We ran PBEsol on Y2Mn4SnSi3 (Amm2) and found that its total magnetic moment per atom is 0.7 μB per atom.